Simulation summary

We ran r2SCAN on LaPdPtIn in P-3m1, No. 164 and found that its interband ε2 (3 eV) is 10 and its interband ε2 (5 eV) is 8.0.
When MgAgP in P63/mmc, No. 194 is calculated with r2SCAN, the interband ε2 (3 eV) is 15 and the interband ε2 (5 eV) is 8.7.
We ran r2SCAN on Y4Pd2Ag in R-3m and found that its interband ε2 (3 eV) is 4.5 and its interband ε2 (5 eV) is 5.1.
When SrCaAgZn in Amm2, No. 38 is calculated with r2SCAN, the interband ε2 (0.5 eV) is 79, the interband ε2 (0.75 eV) is 45, the interband ε2 (1 eV) is 24, the interband ε2 (1.25 eV) is 19, the interband ε2 (1.5 eV) is 15 and the interband ε2 (2 eV) is 8.9.
We ran r2SCAN on Ti3Mn2Ga in P4/mmm, No. 123 and found that its interband ε2 (0.5 eV) is 21, its interband ε2 (0.75 eV) is 26, its interband ε2 (1 eV) is 28, its interband ε2 (1.25 eV) is 21, its interband ε2 (1.5 eV) is 21 and its interband ε2 (2 eV) is 33.
When RhIn6Bi2 in P-62m, No. 189 is calculated with r²SCAN+rVV10, the interband ε2 (0.5 eV) is 102, the interband ε2 (0.75 eV) is 85, the interband ε2 (1 eV) is 55, the interband ε2 (1.25 eV) is 51, the interband ε2 (1.5 eV) is 41 and the interband ε2 (2 eV) is 29.
We ran r2SCAN on La2Mg3Ni2Al in Cm and found that its interband ε2 (3 eV) is 11 and its interband ε2 (5 eV) is 5.0.
When ZnHf3N2 in P63/mmc is calculated with r2SCAN, the interband ε2 (3 eV) is 9.9 and the interband ε2 (5 eV) is 6.2.
We ran r2SCAN on Ta2NbAu2 in I4/mmm, No. 139 and found that its interband ε2 (3 eV) is 22 and its interband ε2 (5 eV) is 13.
When Zr6InBi in Amm2, No. 38 is calculated with r2SCAN, the interband ε2 (3 eV) is 15 and the interband ε2 (5 eV) is 9.6.
When ScCo2Sb in Fm-3m, No. 225 is calculated with r2SCAN, the interband ε2 (3 eV) is 17 and the interband ε2 (5 eV) is 8.9.
We ran r2SCAN on Ca3PtAl3 in C2/m, No. 12 and found that its interband ε2 (0.5 eV) is 57, its interband ε2 (0.75 eV) is 37, its interband ε2 (1 eV) is 28, its interband ε2 (1.25 eV) is 21, its interband ε2 (1.5 eV) is 23 and its interband ε2 (2 eV) is 12.
When Zr6NbBi2 in P-62m, No. 189 is calculated with r2SCAN, the interband ε2 (0.5 eV) is 76, the interband ε2 (0.75 eV) is 59, the interband ε2 (1 eV) is 41, the interband ε2 (1.25 eV) is 33, the interband ε2 (1.5 eV) is 26 and the interband ε2 (2 eV) is 23.
When SrCu5Si2 in Immm, No. 71 is calculated with r2SCAN, the interband ε2 (0.5 eV) is 49, the interband ε2 (0.75 eV) is 29, the interband ε2 (1 eV) is 20, the interband ε2 (1.25 eV) is 15, the interband ε2 (1.5 eV) is 13 and the interband ε2 (2 eV) is 12.
When RuIBr2 in Amm2, No. 38 is calculated with r²SCAN+rVV10, the interband ε2 (0.5 eV) is 1.4, the interband ε2 (0.75 eV) is 1.8, the interband ε2 (1 eV) is 0.83, the interband ε2 (1.25 eV) is 0.66, the interband ε2 (1.5 eV) is 2.4 and the interband ε2 (2 eV) is 4.9.
When Pt9Zn2In in P4/mmm, No. 123 is calculated with r2SCAN, the interband ε2 (3 eV) is 14 and the interband ε2 (5 eV) is 5.1.
When TiTaN2 in P4/mmm, No. 123 is calculated with r2SCAN, the interband ε2 (3 eV) is 2.3 and the interband ε2 (5 eV) is 4.8.
When HfVRu2 in Fm-3m, No. 225 is calculated with r2SCAN, the interband ε2 (0.5 eV) is 53, the interband ε2 (0.75 eV) is 45, the interband ε2 (1 eV) is 33, the interband ε2 (1.25 eV) is 31, the interband ε2 (1.5 eV) is 30 and the interband ε2 (2 eV) is 37.
When Rh2CrGa in Fm-3m, No. 225 is calculated with r2SCAN, the interband ε2 (0.5 eV) is 26, the interband ε2 (0.75 eV) is 26, the interband ε2 (1 eV) is 34, the interband ε2 (1.25 eV) is 30, the interband ε2 (1.5 eV) is 34 and the interband ε2 (2 eV) is 29.
We ran r²SCAN+rVV10 on ScTe3 in Cmcm, No. 63 and found that its interband ε2 (0.5 eV) is 21, its interband ε2 (0.75 eV) is 31, its interband ε2 (1 eV) is 20, its interband ε2 (1.25 eV) is 8.8, its interband ε2 (1.5 eV) is 6.4 and its interband ε2 (2 eV) is 10.
When PdTe4 in Pmna, No. 53 is calculated with r²SCAN+rVV10, the interband ε2 (0.5 eV) is 69, the interband ε2 (0.75 eV) is 47, the interband ε2 (1 eV) is 33, the interband ε2 (1.25 eV) is 39, the interband ε2 (1.5 eV) is 44 and the interband ε2 (2 eV) is 28.
When Ca2Ni3AgSb4 in P-4m2 is calculated with r2SCAN, the interband ε2 (3 eV) is 11 and the interband ε2 (5 eV) is 8.4.
We ran r2SCAN on Mg2IrZn in Cmcm and found that its interband ε2 (3 eV) is 13 and its interband ε2 (5 eV) is 5.2.
We ran r2SCAN on Zr3IrPd2 in Cmmm, No. 65 and found that its interband ε2 (3 eV) is 10 and its interband ε2 (5 eV) is 13.